Calculated properties

formula	system	theory	remark	Fermi contact term of the ¹¹⁹Sn hyperfine interaction [MHz]	¹¹⁹Sn dipolar hyperfine coupling T (A∥ = a_iso + 2T) [MHz]
rutile tin dioxide	Mg replacing Sn (Mg_Sn), charge +1, spin 3/2, about Cs symmetry, nucleus: Sn with 6 O at 2.06 to 2.10 Å, 4.26 Å from the atom with the most spin, mean of 2 alike	r2SCAN on HSE06 geometries	a lower, rearranged state exists; the ground state is unsure; the isotropic part lacks core polarization	11.9	-0.31